1. clean Si(001)-(2×1) under +3.0% biaxial strain, reaction Si2H6(g) → SiH3* + SiH3* (dissociative adsorption; the two halves go to facing atoms of two dimer rows) at whichever two nearby dimer atoms give the lowest path (bare Si and bare Si), 2.51 nm² surface cell: r2SCAN+rVV10 (remark: this method missed its lab check on barriers; a bare dimer is flat rather than buckled in some state; a barrierless path may exist; a spin crossing wasn't calculated; on this stretched face a flat dimer may be lower) activation barrier from the adsorbed state 0.50 eV, E_TS relative to separated reactants -0.12 eV, reverse activation barrier E_a(rev) 2.41 eV, effective energy barrier (largest climb from any state to any later state on the path) 0.50 eV
2. Pt(111) with 3.7 Br/nm² on the terrace, etch step *PtBr + *Br → PtBr2(g) (the Pt is an adatom, and takes Br from the terrace), 1.07 nm² surface cell: RPBE//r2SCAN+rVV10 (remark: not checked against measurements; its electronic state is in doubt; other bonds change too; the saddle may be that of another motion) ΔE‡ 0.15 eV, reverse barrier height referenced to the adsorbed products 0.55 eV
3. amorphous SiO₂ film surface with an areal OH density of 4.1/nm², reaction C2H5O* + H2O → EtOH + OH* at a full inhibitor layer of ethanol (bound by EtOH + OH* → C2H5O* + H2O; 3.4 per nm²), 1.45 nm² supercell: ωB97M-V//r2SCAN+rVV10 (remark: r2SCAN+rVV10 missed its lab check on layers' densities and losses; a lower path may exist; one patch of a glass that a learned potential made; the slab has a lower form) E_a from the adsorbed state 1.61 eV, E_TS relative to the separated reactants 1.06 eV
4. Cu₂O(100) with 5.6 bridging OH/nm² (model of native copper oxide), reaction O-H* + HfI4 → O-HfI3* + HI, 1.43 nm² supercell: r2SCAN+rVV10 (remark: this method missed its lab check on barriers; includes a rearrangement of the surface) E_a from the adsorbed state 1.08 eV
5. a-Si₃N₄ slab terminated by NH₂ (4.3 nm⁻²) and NH (4.3 nm⁻²), reaction N-H* + HfCpCl3 → N-HfCl3* + CpH (HfCpCl3 = trichloro(cyclopentadienyl)hafnium), 1.16 nm² supercell: optB88-vdW//r2SCAN+rVV10 (remark: r2SCAN+rVV10 missed its lab check on barriers; its edge-sharing tetrahedra may be unusually reactive; one patch of a glass that a learned potential made; the slab has a lower form) E_a from the adsorbed state 1.60 eV, E_TS relative to the separated reactants 0.12 eV
6. clean (001) surface of silicon with 2×1 periodicity, reaction GeH4(g) → GeH3* + H* (dissociative adsorption; GeH3 goes to the Ge atom and H to the Si atom) at neighbouring atoms of two dimers in one row (bare Si and bare Ge), 2.36 nm² surface cell: r2SCAN+rVV10 (remark: this method missed its lab check on barriers; a state with two lone dangling bonds may have a lower, spin-polarized form) activation barrier from the adsorbed state 0.52 eV, E_TS relative to separated reactants 0.06 eV, reverse activation barrier E_a(rev) 2.01 eV, effective energy barrier (largest climb from any state to any later state on the path) 0.52 eV
7. Mo(110) with 3.6 Br per nm² on its terrace, etch step *MoBr3 + *Br → MoBr4(g) (the Mo is an adatom, and takes Br from the terrace), 1.12 nm² cell: RPBE//r2SCAN+rVV10 (remark: not checked against measurements) E_TS − E_intermediate 0.31 eV, reverse barrier height referenced to an intermediate 0.48 eV
8. H-covered Ge(110), reaction Si3H8(g) + H* → Si2H5* + SiH4(g) (exchange with a surface group; the molecule's Si atom gives one of its own H atoms to the leaving group, and takes the surface's) at a surface Ge atom, 1.36 nm² surface cell: HSE06-D3(BJ)//r2SCAN+rVV10 (remark: not checked against measurements) activation barrier from the adsorbed state 1.68 eV, E_TS relative to separated reactants 1.17 eV, E_b,rev referenced to the adsorbed products 2.00 eV, overall barrier height, largest energy difference between any state and a later, higher one, counting desorption 1.68 eV